Computed values

HSE06@PBE predicts that CdZnS2 (space group P3m1, no. 156) (-1% biaxial strain in the (0001) plane) has a calculated electronic band gap of 2.41 eV. PET-OMat-S (machine-learned potential) gives CdHgSe2 (space group P-4m2) a single-crystal elastic constant C44 of 21.30 GPa, a ν_VRH of 0.347, an aggregate compressional wave velocity VP of 3.099 km s⁻¹, a polycrystalline shear wave velocity of 1.500 km s⁻¹ and a Debye temperature from elastic wave velocities of 160.8 K.